Task: estimate the r²SCAN result for Li2ZnTiO4 (#82).
Answer: density 3.55 g/cc and decomposition energy ΔE_d (compound minus competing phases) 38 meV/atom

Task: estimate the PBEsol result for Na2Au (#140).
Answer: formation energy per atom -0.22 eV per atom

Q: What does r²SCAN give for Rb2KScF6 (I4/m)?
A: The density is 3.38 g/cc, the decomposition energy ΔE_d (compound minus competing phases) is -14 meV/atom and the cohesive energy of the solid is 4.73 eV per atom.

Q: What does PBE give for GaSF (#187)?
A: The net magnetization is 0.00 Bohr magnetons per atom.

Task: estimate the r²SCAN result for Fe2BeSi (I4/mmm).
Answer: maximum magnetic moment on an individual atom 1.55 μ_B, saturation magnetisation μ_0M_s 0.00 T, Fermi-level spin polarization magnitude 0.0 % and E(lowest non-FM order) − E(FM) -33 meV per magnetic atom

Q: What does r²SCAN give for Ca3Al2N4 (#14)?
A: The net magnetization is 0.00 Bohr magnetons per atom.

Task: estimate the r²SCAN+rVV10 result for K2SiP2 (Ibam).
Answer: density 2.10 g/cc, decomposition energy ΔE_d (compound minus competing phases) -104 meV/atom and cohesive energy of the solid 3.36 eV per atom

Task: estimate the r²SCAN, from the optical spectrum result for ScIr3B2 (#191).
Answer: ħω_p (Drude) 3.95 eV

Q: What does HSE06 give for MgZnSn2O6 (R3)?
A: The formation energy per atom is -1.85 eV per atom.

Q: What does HSE06 give for Sr2P2Se6 (#14)?
A: The computed smallest direct gap is 3.18 eV.

Task: estimate the r²SCAN result for SrCa2Pt (#63).
Answer: planar-surface α_s 39 %, plasmonic quality factor −ε_1/ε_2 at 633 nm 0.77, reflectivity R(λ = 633 nm) 62 %, visible light transmittance of a film 10 nm thick 50 %, ΔR between polarizations at 633 nm 9 points and average interband ε_2 from 800 to 2500 nm 31.6

Task: estimate the a learned potential, harmonic, on a structure that the potential relaxed and DFT didn't result for LaRu4Ge4 (#123) (element: Ge).
Answer: lowest Γ-point optical phonon frequency from a machine-learned potential (negative if imaginary) 85 cm^-1, highest Γ-point phonon frequency without LO-TO splitting (machine-learning potential) 271 cm^-1, lowest vibrational wavenumber among modes that double the unit cell (machine-learned force field, negative when imaginary) 51 cm^-1, largest imaginary phonon frequency from a machine-learning potential (given as negative, 0 if none) 0 cm^-1, maximum phonon frequency (machine-learning potential) 301 cm^-1 and first moment of the normalised phonon DOS from a machine-learned potential 170 cm^-1

Q: What does r²SCAN+rVV10 give for KCuTe2 (#127)?
A: The atomic volume is 30.9 A^3/atom.

Q: What does r²SCAN give for BaAu (#221)?
A: The formation energy per atom is -0.76 eV per atom.

Task: estimate the r²SCAN+rVV10 result for SnIBr (Pnma).
Answer: net magnetization 0.00 Bohr magnetons per atom

Q: What does r²SCAN+rVV10 give for KMn2SbSe (#63)?
A: The conduction-band effective mass is 1.28 m₀.